{"formula": "reaction Mo((CH3)3CN)(N(CH3)2)* → Mo((CH3)3CN)* + N(CH3)2* on Mo(110)", "xc": "rev-vdW-DF2", "remark": "this method missed its lab check", "barrier height from the adsorbed reactant to the transition state [eV]": 0.71}
{"formula": "bond-breaking step that turns adsorbed CH₂N into adsorbed HCN plus hydrogen adatom on Al/Co-terminated CoAl(110)", "xc": "RPBE//rev-vdW-DF2", "remark": "may include the slab's own magnetism", "barrier height from the adsorbed reactant to the transition state [eV]": 0.84}
{"formula": "bond-breaking step that turns adsorbed CH₃NCH₂ into adsorbed CH₃NCH plus hydrogen adatom on Al/Rh-terminated RhAl(110)", "xc": "RPBE//rev-vdW-DF2", "barrier height from the adsorbed reactant to the transition state [eV]": 0.27, "transition-state energy relative to the gas-phase reactant [eV]": -0.07}
{"formula": "the reaction SiH2Br* → SiH2* + Br* on Si-terminated Mo3Si(110)", "xc": "rev-vdW-DF2", "remark": "this method missed its lab check", "barrier height from the adsorbed reactant to the transition state [eV]": 0.03}
{"formula": "*NH₃ → *NH₂ + *H on RuAl(100) (Al-terminated)", "xc": "rev-vdW-DF2", "remark": "this method missed its lab check", "barrier height from the adsorbed reactant to the transition state [eV]": 1.01, "transition-state energy relative to the gas-phase reactant [eV]": 0.10}
{"formula": "bond-breaking step that turns adsorbed NH₂NH into adsorbed NH₂N plus hydrogen adatom on Hf/N-terminated HfN(100)", "xc": "RPBE//rev-vdW-DF2", "remark": "the program warned about an electronic state", "barrier height from the adsorbed reactant to the transition state [eV]": 1.92}
{"formula": "CH₂C(C)C(CHC)CHCHCC* → CCHCCHCHCC* + CH₂CC* on Ru(101̄1)", "xc": "RPBE//rev-vdW-DF2", "barrier height from the adsorbed reactant to the transition state [eV]": 0.90}
{"formula": "the reaction NH2NH* → NH2N* + H* on Cu(111)", "xc": "r2SCAN+rVV10//rev-vdW-DF2", "remark": "the same calculation in rev-vdW-DF2 missed its lab check", "barrier height from the adsorbed reactant to the transition state [eV]": 1.58}
{"formula": "splitting of CH₃NH* into CH₃* + NH* on the mixed cobalt/silicon-terminated CoSi₂(110) surface", "xc": "optB88-vdW//rev-vdW-DF2", "remark": "the same calculation in rev-vdW-DF2 missed its lab check", "barrier height from the adsorbed reactant to the transition state [eV]": 2.13}
{"formula": "the reaction CHCHCHCHC* → CHCCHCHC* + H* on Ni(111)", "xc": "optB88-vdW//rev-vdW-DF2", "remark": "the same calculation in rev-vdW-DF2 missed its lab check", "barrier height from the adsorbed reactant to the transition state [eV]": 0.76}
{"formula": "reaction Ni(Me-amd)* → Ni* + Me-amd* on Si-terminated NiSi2(111)", "case": "Me-amd: N,N'-dimethylacetamidinate", "xc": "r2SCAN+rVV10//rev-vdW-DF2", "remark": "the same calculation in rev-vdW-DF2 missed its lab check; a much lower path may exist", "barrier height from the adsorbed reactant to the transition state [eV]": 1.33}
{"formula": "bond-breaking step that turns adsorbed CH₃CH₂CH₂ into adsorbed CH₃CH₂CH plus hydrogen adatom on Co/Si-terminated CoSi(100)", "xc": "optB88-vdW//rev-vdW-DF2", "remark": "the same calculation in rev-vdW-DF2 missed its lab check", "barrier height from the adsorbed reactant to the transition state [eV]": 0.59}
{"formula": "the reaction Mo(NH2)I2* → MoI2* + NH2* on Mo/N-terminated β-Mo2N(001)", "xc": "optB88-vdW//rev-vdW-DF2", "remark": "the same calculation in rev-vdW-DF2 missed its lab check; the program warned about an electronic state; the barrier may be far too high, as the path may not begin at the reactant's lowest pose", "barrier height from the adsorbed reactant to the transition state [eV]": 0.89}
{"formula": "the reaction Al(CH3CH(CH2)CH3)(Me-amd)* → Al(Me-amd)* + CH3CH(CH2)CH3* on Al/Ni-terminated NiAl(110)", "case": "Me-amd: N,N'-dimethylacetamidinate", "xc": "RPBE//rev-vdW-DF2", "barrier height from the adsorbed reactant to the transition state [eV]": 0.78}
{"formula": "the reaction RhCl(CO)2* → Rh(CO)2* + Cl* on Rh(111) precovered with 6.0 O per nm²", "case": "1.01 nm² cell", "xc": "rev-vdW-DF2", "remark": "this method missed its lab check on clean surfaces' barriers; the barrier may be too high, as the path starts above the reactants' lowest state; the layer rearranges into a higher form than its reference, and a lower one may exist", "barrier height from the adsorbed reactant to the transition state [eV]": 0.67, "transition-state energy relative to the gas-phase reactant [eV]": -1.83, "change in apparent activation energy relative to the clean surface, both measured from the gas phase [eV]": 1.51}
{"formula": "reaction HCN(a) → CH(a) + N(a) on IrSi(011), Si termination, b < a < c axis convention", "xc": "optB88-vdW//rev-vdW-DF2", "remark": "the same calculation in rev-vdW-DF2 missed its lab check; a much lower path may exist", "barrier height from the adsorbed reactant to the transition state [eV]": 2.29, "transition-state energy relative to the gas-phase reactant [eV]": 1.14}
{"formula": "dissociation step CHCCH(a) → CHC(a) + CH(a) on the Si-terminated (101̄1) slab of hexagonal MoSi₂", "xc": "rev-vdW-DF2", "remark": "this method missed its lab check", "barrier height from the adsorbed reactant to the transition state [eV]": 1.89}
{"formula": "splitting of SiH₃SiH₂SiH₂* into SiH₃SiH₂* + SiH₂* on the mixed nickel/silicon-terminated NiSi(111) surface", "xc": "r2SCAN+rVV10//rev-vdW-DF2", "remark": "the same calculation in rev-vdW-DF2 missed its lab check; the surface itself rearranges", "barrier height from the adsorbed reactant to the transition state [eV]": 0.33}
{"formula": "the reaction SiClOCH3* → SiOCH3* + Cl* on Si-terminated NbSi2(10-12)", "xc": "optB88-vdW//rev-vdW-DF2", "remark": "the same calculation in rev-vdW-DF2 missed its lab check", "barrier height from the adsorbed reactant to the transition state [eV]": 0.52}
{"formula": "the reaction Ru(chd)* → Ru(cyclo[CH2CHCHCHCHCH])* + H* on Ru/Si-terminated CsCl-type RuSi(110)", "case": "chd: 1,3-cyclohexadiene", "xc": "optB88-vdW//rev-vdW-DF2", "remark": "the same calculation in rev-vdW-DF2 missed its lab check; the barrier may be too low, as DFT didn't follow the whole path", "barrier height from the adsorbed reactant to the transition state [eV]": 0.53}
{"formula": "scission of AlBrCl₃* into AlBrCl₂* and Cl* on γ-TiAl(110) terminated by Al", "xc": "r2SCAN+rVV10//rev-vdW-DF2", "remark": "the same calculation in rev-vdW-DF2 missed its lab check; DFT didn't follow the whole path; the slab's lower magnetic state isn't used", "barrier height from the adsorbed reactant to the transition state [eV]": 1.10}
{"formula": "the reaction Al(CH3CH(CH2)CH3)* → Al* + CH3CH(CH2)CH3* on Al-terminated θ-CuAl2(001)", "xc": "RPBE//rev-vdW-DF2", "remark": "the saddle has no imaginary mode on a rigid slab", "barrier height from the adsorbed reactant to the transition state [eV]": 0.50}
{"formula": "*Al(CH₃)₃Cl → *Al(CH₃)₂Cl + *CH₃ on the Al-terminated (110) facet of Al₃Ta", "xc": "RPBE//rev-vdW-DF2", "remark": "an earlier saddle may be higher", "barrier height from the adsorbed reactant to the transition state [eV]": 0.33}
{"formula": "elementary step CH₂CH₂CH₂C* + * → CHCH₂CH₂C* + H* on Ir(211)", "xc": "RPBE//rev-vdW-DF2", "barrier height from the adsorbed reactant to the transition state [eV]": 0.46}